First-principles data

crystal & space group & case & functional & result & expt. \\
\hline
MgBr2 & R-3m & - & PET-MAD-S 1.6+D3(BJ) (machine-learned potential) & E$_f$ -1.92 eV atom⁻¹ & MgBr2 (P-3m1): formation enthalpy = -509 kJ/mol \\
tetragonal LaNi$_3$Si & P4mm, no. 99 & on the lattice of LaPd3Si & revTPSS & density of states within about 0.2 eV of the Fermi energy 0.876 states/eV per atom & - \\